Calculated properties

monoclinic HfO₂, interstitial Ir atom (Irᵢ), total spin moment of 0 μB in the +3 charge state and 1 μB in the +2 charge state
functional: HSE
remark: a lower electronic state was found; from an extrapolated curve; such barriers missed their lab check, and real ones can be far lower
classical electron-capture energy barrier from the crossing of the configuration-coordinate curves, initial charge +3: 0.25 eV

α-quartz SiO2 (P3221), P on Si's site next to a vacancy of O, net spin 0 μB at charge +3 and 1 μB at charge +2, in a metastable form at charge +2
functional: HSE
remark: it has rearranged away from the named sites; the pair isn't bound at some charges; an unsure charge correction; the carrier changes its orbital on the way; such barriers missed their lab check, and real ones can be far lower
height of the crossing point above the initial-state minimum in the configuration coordinate diagram, hole capture at q = +2: 0.27 eV
Marcus barrier for hole capture in charge state +2: 0.10 eV

4H-SiC, interstitial Ir atom (Irᵢ), total spin moment of 1 μB in the +2 charge state and 0 μB in the +1 charge state, with a metastable structure in the +1 charge state
functional: DD-r2SCAN
remark: one charge is never the lowest (negative U); a lower electronic state was found; such barriers missed their lab check, and real ones can be far lower
height of the crossing point above the initial-state minimum in the configuration coordinate diagram, hole capture at q = +1: 0.76 eV
Marcus barrier for hole capture in charge state +1: 0.37 eV

β-Si₃N₄, interstitial C atom (Cᵢ), total spin moment of 1 μB in the -3 charge state and 0 μB in the -4 charge state, with a metastable structure in the -3 charge state
functional: HISS
remark: one charge is never the lowest (negative U); the same atoms are lower as another defect; an unsure charge correction; such barriers missed their lab check, and real ones can be far lower
classical electron-capture energy barrier from the crossing of the configuration-coordinate curves, initial charge -3: 0.01 eV
Marcus electron-capture barrier, q = -3: 0.03 eV
Marcus barrier for hole capture in charge state -4: 1.40 eV

diamond cubic Si, Au–H defect pair (Au(Si)–Hᵢ), total spin moment of 1 μB in the +1 charge state and 2 μB in the 0 charge state
functional: DD-r2SCAN
remark: the spin is unsure; from an extrapolated curve; such barriers missed their lab check, and real ones can be far lower
height of the crossing point above the initial-state minimum in the configuration coordinate diagram, hole capture at q = 0: 0.06 eV

α-Al₂O₃ (R-3c, no. 167), vacant Al site (VAl), total spin moment of 3 μB in the +2 charge state and 2 μB in the +1 charge state
functional: HSE
remark: the same atoms are lower as another defect; the carrier changes its orbital on the way; such barriers missed their lab check, and real ones can be far lower
height of the crossing point above the initial-state minimum in the configuration coordinate diagram, hole capture at q = +1: 0.06 eV
Marcus barrier for hole capture in charge state +1: 0.05 eV

wurtzite GaN (P63mc), interstitial Ti, net spin 1 μB at charge +3 and 2 μB at charge +2
functional: HISS
remark: one vibration describes it poorly; from an extrapolated curve; such barriers missed their lab check, and real ones can be far lower
height of the crossing point above the initial-state minimum in the configuration coordinate diagram, hole capture at q = +2: 1.93 eV

monoclinic ZnGaInO₄ (P2/m, no. 10), interstitial N atom (Nᵢ), ordered cations, spin moment of 0 μB in the +5 charge state and 1 μB in the +4 charge state
functional: HISS
remark: one charge is never the lowest (negative U); an unsure charge correction; such barriers missed their lab check, and real ones can be far lower
classical electron-capture energy barrier from the crossing of the configuration-coordinate curves, initial charge +5: 1.14 eV
Marcus electron-capture barrier, q = +5: 0.31 eV
height of the crossing point above the initial-state minimum in the configuration coordinate diagram, hole capture at q = +4: 0.20 eV
Marcus barrier for hole capture in charge state +4: 0.16 eV